- Ag3AuO10Ru2 (Pmm2): r2SCAN+D3(BJ) mean distance from Au to its 4 nearest neighbours 2.041 Å
- Cd3HgS3Te (Pmm2), Br substitutional on S (BrS) (site 2 of 3), 1/12 substitution: HSE calculated widest gap near the Fermi level 0.834 eV, calculated gap between filled and empty levels 0.000 eV
- AsCuSe (Pnma), neutral vacant Cu site (VCu), 24-atom supercell: r2SCAN+SOC density of states within about 0.4 eV of the Fermi level 0.213 states/eV per atom
- MoPt4Si6V (Pm), neutral vacant Si site (Va_{Si}) (site 5 of 6), pure-element reservoirs, 24-atom supercell: MACE-MPA-0 (machine-learned potential) defect formation energy 2.03 eV